Calculated properties

PET-OMat-S (machine-learned potential) run on MnVCS [P3m1] finished: K0 = 176 GPa
Stillinger-Weber (force field) run on Cd5SSe2Te2 [R3m] finished: K0 = 49 GPa
PET-OMat-S (machine-learned potential) run on CaSe4Y2 [P2/m] finished: K0 = 40 GPa
GFN1-xTB (tight binding) run on B6N5P [P31m] finished: K0 = 321 GPa